DFT (r2SCAN) predicts that Cu3 Sc3 Zr2 (Immm) has a 3d-projected electron count per Sc site in the occupied bands of 1.9, a scandium 3d band centre (filled states only, Fermi level at zero) of -1.75 eV, a 4d-projected electron count per Zr site in the occupied bands of 3.3, a zirconium 4d band centre (filled states only, Fermi level at zero) of -1.53 eV, a 3d-projected electron count per Cu site in the occupied bands of 9.7 and a copper 3d band centre (filled states only, Fermi level at zero) of -3.31 eV.
r2SCAN+U gives Ca7 Mn5 O22 Sr1 Ti3 (P1) a 3d-projected electron count per Mn site in the occupied bands of 4.9, a barycentre of the filled part of the Mn 3d band referenced to the valence band edge E$_{v}$ of -3.82 eV, a 3d-projected electron count per Ti site in the occupied bands of 2.0, a barycentre of the filled part of the Ti 3d band referenced to the valence band edge E$_{v}$ of -3.89 eV, a 2p-projected electron count per O site in the occupied bands of 5.1 and a barycentre of the filled part of the O 2p band referenced to the valence band edge E$_{v}$ of -2.94 eV.
DFT (r2SCAN) predicts that As2 Cr1 Hf1 (P-3m1) has a 5d-projected electron count per Hf site in the occupied bands of 3.0, a 3d-projected electron count per Cr site in the occupied bands of 4.9, a chromium 3d band centre (filled states only, Fermi level at zero) of -2.37 eV, a 4s-projected electron count per As site in the occupied bands of 1.5, an arsenic 4s band centre (filled states only, Fermi level at zero) of -11.46 eV and a 4p-projected electron count per As site in the occupied bands of 3.8.
DFT (r2SCAN) gives Nb2 Ru1 Te4 (C2/m) a 5p-projected electron count per Te site in the occupied bands of 4.1 and a tellurium 5p band centre (filled states only, Fermi level at zero) of -3.80 eV.
DFT (r2SCAN) predicts that La2 Pd9 Ti1 (P4/mmm) has a 5d-projected electron count per La site in the occupied bands of 2.2, a lanthanum 5d band centre (filled states only, Fermi level at zero) of -3.06 eV, a 4f-projected electron count per La site in the occupied bands of 0.3, a lanthanum 4f band centre (filled states only, Fermi level at zero) of -2.62 eV, a 3d-projected electron count per Ti site in the occupied bands of 2.6 and a titanium 3d band centre (filled states only, Fermi level at zero) of -2.65 eV.
r2SCAN+U gives F9 Na1 Np2 (Pnma) a 6d-projected electron count per Np site in the occupied bands of 1.1, a barycentre of the filled part of the Np 6d band referenced to the valence band edge E$_{v}$ of -4.52 eV, a 5f-projected electron count per Np site in the occupied bands of 3.5, a barycentre of the filled part of the Np 5f band referenced to the valence band edge E$_{v}$ of -0.86 eV, a 2p-projected electron count per F site in the occupied bands of 5.5 and a barycentre of the filled part of the F 2p band referenced to the valence band edge E$_{v}$ of -3.35 eV.
r2SCAN+rVV10 gives Ag1 Rb2 Te4 V1 (Fddd) a 5s-projected electron count per Te site in the occupied bands of 1.8, a barycentre of the filled part of the Te 5s band referenced to the valence band edge E$_{v}$ of -10.54 eV, a 5p-projected electron count per Te site in the occupied bands of 4.7 and a barycentre of the filled part of the Te 5p band referenced to the valence band edge E$_{v}$ of -1.94 eV.
r2SCAN+rVV10 gives C$_{12}$H$_{28}$O$_{4}$P$_{2}$Se$_{4}$ (P-1) a 2p-projected electron count per O site in the occupied bands of 4.6, a barycentre of the filled part of the O 2p band referenced to the valence band edge E$_{v}$ of -5.01 eV, a 4p-projected electron count per Se site in the occupied bands of 4.3 and a barycentre of the filled part of the Se 4p band referenced to the valence band edge E$_{v}$ of -1.71 eV.
r2SCAN+rVV10 predicts that Ba1 Mn1 Se4 Sn1 (Fdd2) has a 5p-projected electron count per Sn site in the occupied bands of 2.1, a 4p-projected electron count per Se site in the occupied bands of 4.9 and a barycentre of the filled part of the Se 4p band referenced to the valence band edge E$_{v}$ of -1.98 eV.
r2SCAN+rVV10 gives Ba2UTiS6 (C2/m) a 5p-projected electron count per Ba site in the occupied bands of 6.0, a barium 5p band centre (filled states only, Fermi level at zero) of -13.43 eV, a 6d-projected electron count per U site in the occupied bands of 2.8, a 5f-projected electron count per U site in the occupied bands of 2.9, a uranium 5f band centre (filled states only, Fermi level at zero) of -1.72 eV and a 3d-projected electron count per Ti site in the occupied bands of 2.7.
r2SCAN+rVV10 predicts that Na4 Pb1 Si2 Te6 (C2) has a 6s-projected electron count per Pb site in the occupied bands of 2.0, a barycentre of the filled part of the Pb 6s band referenced to the valence band edge E$_{v}$ of -7.20 eV, a 6p-projected electron count per Pb site in the occupied bands of 1.8, a 3p-projected electron count per Si site in the occupied bands of 2.5, a 5s-projected electron count per Te site in the occupied bands of 1.8 and a barycentre of the filled part of the Te 5s band referenced to the valence band edge E$_{v}$ of -10.49 eV.
r2SCAN+U gives Cu2MnCr3O8 (R-3m) a 3d-projected electron count per Cu site in the occupied bands of 9.5, a copper 3d band centre (filled states only, Fermi level at zero) of -2.51 eV, a 3d-projected electron count per Mn site in the occupied bands of 4.8, a manganese 3d band centre (filled states only, Fermi level at zero) of -5.26 eV, a 3d-projected electron count per Cr site in the occupied bands of 4.1 and a chromium 3d band centre (filled states only, Fermi level at zero) of -3.02 eV.
DFT (r2SCAN) predicts that B1 Ga2 Zr6 (P-62m) has a 4d-projected electron count per Zr site in the occupied bands of 3.0, a zirconium 4d band centre (filled states only, Fermi level at zero) of -1.32 eV, a 4s-projected electron count per Ga site in the occupied bands of 1.2, a gallium 4s band centre (filled states only, Fermi level at zero) of -6.30 eV, a 4p-projected electron count per Ga site in the occupied bands of 2.5 and a gallium 4p band centre (filled states only, Fermi level at zero) of -1.83 eV.
DFT (r2SCAN) predicts that Al3 F1 O6 Sr2 (P-1) has a 3p-projected electron count per Al site in the occupied bands of 0.7, a barycentre of the filled part of the Al 3p band referenced to the valence band edge E$_{v}$ of -2.68 eV, a 2p-projected electron count per O site in the occupied bands of 5.3, a barycentre of the filled part of the O 2p band referenced to the valence band edge E$_{v}$ of -1.67 eV, a 2p-projected electron count per F site in the occupied bands of 5.8 and a barycentre of the filled part of the F 2p band referenced to the valence band edge E$_{v}$ of -2.44 eV.
DFT (r2SCAN) predicts that Mg6AgAu3 (P21/m) has a 4d-projected electron count per Ag site in the occupied bands of 9.9, a silver 4d band centre (filled states only, Fermi level at zero) of -5.36 eV, a 5d-projected electron count per Au site in the occupied bands of 9.8 and a gold 5d band centre (filled states only, Fermi level at zero) of -5.12 eV.
DFT (r2SCAN) gives ordered Mg$_{0.4}$Zn$_{0.6}$ (Fdd2) a 3d-projected electron count per Zn site in the occupied bands of 10 and a zinc 3d band centre (filled states only, Fermi level at zero) of -7.79 eV.
DFT (r2SCAN) predicts that Sc3MgAg (Cmcm) has a 3d-projected electron count per Sc site in the occupied bands of 1.9, a scandium 3d band centre (filled states only, Fermi level at zero) of -1.07 eV, a 4d-projected electron count per Ag site in the occupied bands of 9.7 and a silver 4d band centre (filled states only, Fermi level at zero) of -5.06 eV.
r2SCAN+rVV10 predicts that Ni2 Se1 Ta1 Te2 (P2$_{1}$/m) has a 3d-projected electron count per Ni site in the occupied bands of 8.9, a nickel 3d band centre (filled states only, Fermi level at zero) of -1.90 eV, a 5d-projected electron count per Ta site in the occupied bands of 4.1, a tantalum 5d band centre (filled states only, Fermi level at zero) of -2.96 eV, a 5s-projected electron count per Te site in the occupied bands of 1.8 and a tellurium 5s band centre (filled states only, Fermi level at zero) of -11.63 eV.
DFT (r2SCAN) gives Ce1 Gd1 O2 S1 (P3m1) a 4f-projected electron count per Gd site in the occupied bands of 7.1, a barycentre of the filled part of the Gd 4f band referenced to the valence band edge E$_{v}$ of -5.56 eV, a 2p-projected electron count per O site in the occupied bands of 4.8, a barycentre of the filled part of the O 2p band referenced to the valence band edge E$_{v}$ of -4.86 eV, a 3p-projected electron count per S site in the occupied bands of 4.7 and a barycentre of the filled part of the S 3p band referenced to the valence band edge E$_{v}$ of -3.80 eV.
DFT (r2SCAN) predicts that C1 Ni3 Sc1 (Pm-3m) has a 3d-projected electron count per Sc site in the occupied bands of 1.8, a scandium 3d band centre (filled states only, Fermi level at zero) of -2.95 eV, a 3d-projected electron count per Ni site in the occupied bands of 8.8, a nickel 3d band centre (filled states only, Fermi level at zero) of -2.37 eV, a 2p-projected electron count per C site in the occupied bands of 3.7 and a carbon 2p band centre (filled states only, Fermi level at zero) of -5.52 eV.
DFT (r2SCAN) predicts that Co1 Ga2 Ir2 Mg1 Ti2 (P-4m2) has a 3d-projected electron count per Ti site in the occupied bands of 3.0, a titanium 3d band centre (filled states only, Fermi level at zero) of -2.24 eV, a 3d-projected electron count per Co site in the occupied bands of 7.8, a cobalt 3d band centre (filled states only, Fermi level at zero) of -2.28 eV, a 5d-projected electron count per Ir site in the occupied bands of 8.1 and an iridium 5d band centre (filled states only, Fermi level at zero) of -3.20 eV.
DFT (r2SCAN) gives ZnAlF$_{5}$·2H$_{2}$O (Imma) a 3d-projected electron count per Zn site in the occupied bands of 10, a barycentre of the filled part of the Zn 3d band referenced to the valence band edge E$_{v}$ of -2.70 eV, a 3p-projected electron count per Al site in the occupied bands of 0.5, a barycentre of the filled part of the Al 3p band referenced to the valence band edge E$_{v}$ of -4.17 eV, a 2p-projected electron count per O site in the occupied bands of 5.1 and a barycentre of the filled part of the O 2p band referenced to the valence band edge E$_{v}$ of -3.12 eV.
DFT (r2SCAN) gives Au2 Cu5 Zn4 (C2/m) a 3d-projected electron count per Cu site in the occupied bands of 9.8, a copper 3d band centre (filled states only, Fermi level at zero) of -3.08 eV, a 5d-projected electron count per Au site in the occupied bands of 9.8, a gold 5d band centre (filled states only, Fermi level at zero) of -5.28 eV, a 3d-projected electron count per Zn site in the occupied bands of 10 and a zinc 3d band centre (filled states only, Fermi level at zero) of -7.82 eV.
DFT (r2SCAN) predicts that As2 Ca1 Ce1 Pt2 (P-3m1) has a 4s-projected electron count per As site in the occupied bands of 1.6, an arsenic 4s band centre (filled states only, Fermi level at zero) of -11.46 eV, a 4p-projected electron count per As site in the occupied bands of 3.9 and an arsenic 4p band centre (filled states only, Fermi level at zero) of -3.36 eV.